Simulation summary

Task: estimate the HSE06 ΔSCF on r2SCAN+rVV10 geometries result for a surface In atom (bonded to 5 O, and to N of the adsorbate; 1.5 Å below the adsorbate-free surface's top heavy atom) beside the adsorbed product of the step O-H* + Ta(NMe2)5 → O-Ta(NMe2)4* + HNMe2 on hydroxylated bixbyite In2O3(111), with 3.4 bridging OH per nm² (coverage 0.56 per nm²) (remark: its lab check passed, but had no case like this; its calibration, in a metal, may not carry over; the product may have lower forms).
Answer: binding energy Eb of the indium 3d5/2 level with respect to the vacuum level of the surface without adsorbates (calibrated to one measured line) 448.41 eV